Task: estimate the r²SCAN+U+rVV10 result for monoclinic Rb₃Ni₂Cl₈ (C2).
Answer: per-atom electron population of the occupied Rb(4p) states 6.0, centroid of the occupied Rb 4p PDOS (EF = 0) -9.05 eV, per-atom electron population of the occupied Ni(3d) states 8.1, centroid of the occupied Ni 3d PDOS (EF = 0) -3.96 eV, per-atom electron population of the occupied Cl(3p) states 5.6 and centroid of the occupied Cl 3p PDOS (EF = 0) -1.83 eV

Q: What does r²SCAN+rVV10 give for monoclinic LaInBi₃ (P2₁/m)?
A: The per-atom electron population of the occupied La(5d) states is 2.1, the centroid of the occupied La 5d PDOS (EF = 0) is -2.35 eV, the per-atom electron population of the occupied La(4f) states is 0.2, the centroid of the occupied La 4f PDOS (EF = 0) is -1.20 eV, the per-atom electron population of the occupied In(5s) states is 1.6 and the centroid of the occupied In 5s PDOS (EF = 0) is -4.66 eV.

Task: estimate the DFT (r2SCAN) result for monoclinic La₃Au₂Sn₂ (C2/m).
Answer: per-atom electron population of the occupied La(5d) states 2.1, centroid of the occupied La 5d PDOS (EF = 0) -2.20 eV, per-atom electron population of the occupied La(4f) states 0.2, centroid of the occupied La 4f PDOS (EF = 0) -1.83 eV, per-atom electron population of the occupied Au(5d) states 9.6 and centroid of the occupied Au 5d PDOS (EF = 0) -4.91 eV

Task: estimate the DFT (r2SCAN) result for tetragonal BaMg₂InSi (I4mm).
Answer: per-atom electron population of the occupied Ba(5p) states 6.0, centroid of the occupied Ba 5p PDOS (EF = 0) -13.82 eV, per-atom electron population of the occupied In(5s) states 1.5, centroid of the occupied In 5s PDOS (EF = 0) -5.71 eV, per-atom electron population of the occupied In(5p) states 3.3 and centroid of the occupied In 5p PDOS (EF = 0) -1.85 eV

Q: What does r²SCAN+rVV10 give for trigonal CsCaTmCl₆ (P312)?
A: The per-atom electron population of the occupied Cs(5p) states is 6.0, the occupied Cs 5p band center relative to the valence band maximum is -5.37 eV, the per-atom electron population of the occupied Tm(5d) states is 1.7, the per-atom electron population of the occupied Cl(3p) states is 5.6 and the occupied Cl 3p band center relative to the valence band maximum is -0.81 eV.

Q: What does DFT (r2SCAN) give for orthorhombic Sr₂Ni₃Ge₂ (Pmma)?
A: The per-atom electron population of the occupied Ni(3d) states is 9.0, the centroid of the occupied Ni 3d PDOS (EF = 0) is -1.78 eV, the per-atom electron population of the occupied Ge(4s) states is 1.6, the centroid of the occupied Ge 4s PDOS (EF = 0) is -8.93 eV, the per-atom electron population of the occupied Ge(4p) states is 3.6 and the centroid of the occupied Ge 4p PDOS (EF = 0) is -2.90 eV.

Task: estimate the r²SCAN+rVV10 result for monoclinic RbScGeSe₃ (P2₁/m).
Answer: per-atom electron population of the occupied Se(4p) states 4.7 and occupied Se 4p band center relative to the valence band maximum -2.56 eV

Task: estimate the r²SCAN+rVV10 result for monoclinic Tl₂PbZrS₄ (C2/c).
Answer: per-atom electron population of the occupied Zr(4d) states 2.6, per-atom electron population of the occupied S(3p) states 4.7 and occupied S 3p band center relative to the valence band maximum -2.71 eV

Q: What does DFT (r2SCAN) give for trigonal Ti₂Ru₃Ga (P-3m1)?
A: The per-atom electron population of the occupied Ga(4p) states is 2.3 and the centroid of the occupied Ga 4p PDOS (EF = 0) is -3.37 eV.

Q: What does DFT (r2SCAN) give for In7GaSn4 (C2/m)?
A: The per-atom electron population of the occupied Ga(4p) states is 2.0, the centroid of the occupied Ga 4p PDOS (EF = 0) is -3.15 eV, the per-atom electron population of the occupied Sn(5s) states is 1.5, the centroid of the occupied Sn 5s PDOS (EF = 0) is -6.72 eV, the per-atom electron population of the occupied Sn(5p) states is 2.4 and the centroid of the occupied Sn 5p PDOS (EF = 0) is -2.75 eV.

Q: What does DFT (r2SCAN) give for cubic Sr₂Ir (Fm-3m)?
A: The per-atom electron population of the occupied Ir(5d) states is 9.0 and the centroid of the occupied Ir 5d PDOS (EF = 0) is -1.42 eV.

Q: What does r²SCAN+rVV10 give for orthorhombic Rb₂PdBr₂Cl₂ (Cmmm)?
A: The per-atom electron population of the occupied Rb(4p) states is 6.0, the occupied Rb 4p band center relative to the valence band maximum is -9.40 eV, the per-atom electron population of the occupied Pd(4d) states is 8.8, the occupied Pd 4d band center relative to the valence band maximum is -1.50 eV, the per-atom electron population of the occupied Br(4p) states is 5.5 and the occupied Br 4p band center relative to the valence band maximum is -1.73 eV.